Calculated properties

rhombohedral C<sub>6</sub>Sr (R-3m, no. 166)
functional: HSE06
lowest zone-centre optic mode frequency (negative when imaginary): 87.61 cm^-1

orthorhombic Bi<sub>2</sub>CaS<sub>4</sub> (Cmcm, no. 63)
functional: r2SCAN+D4
mean atomic volume: 24.9 Å³ per atom